{"compound": "orthorhombic Rb2Na3CrO4", "space_group": "Ibam", "method": "PBE+U", "total magnetic moment per atom [μB per atom]": 0.30}
{"compound": "monoclinic MnBr2", "space_group": "C2/m", "method": "LDA (VWN)", "total magnetic moment per atom [μB per atom]": 0.00}
{"compound": "hexagonal CuCo", "space_group": "P-6m2", "method": "PBE", "total magnetic moment per atom [μB per atom]": 0.78}
{"compound": "Mn2ZnTe3", "space_group": "P-3m1", "system": "-1.5% uniaxial strain along [0001], other dimensions held", "method": "LDA", "total magnetic moment per atom [μB per atom]": 1.22}